dielectric-dependent r2SCAN hybrid on r2SCAN geometries predicts that B_C at the Si core of the 90° Shockley partial dislocation in SiC in F-43m (Burgers vector 1/6⟨112⟩, line along ⟨110⟩, glide plane (111), core structure: glide set, with the double-period reconstruction, one defect per 12.3 Å of line) (remark: the same calculation in r2SCAN missed its lab check in Si) has a binding energy to the dislocation (positive = attractive) for a mid-gap Fermi level, charge state +1 at the core and -1 in the bulk of 1.67 eV. HSE06 on r2SCAN geometries predicts that Au substituting for Ga at the Ga core of a 30° Shockley partial in GaAs in F-43m (Burgers vector 1/6⟨112⟩, line along ⟨110⟩, glide plane (111), core structure: glide set, with its core atoms paired along the line, one defect per 16.0 Å of line) (remark: the same calculation in r2SCAN missed its lab check in Si) has a binding energy to the dislocation (positive = attractive) for a mid-gap Fermi level, charge state 0 at the core and -1 in the bulk of 1.17 eV, a defect–dislocation binding energy for q = +1, positive for attraction of 1.96 eV and a defect–dislocation binding energy for q = 0, positive for attraction of 1.50 eV.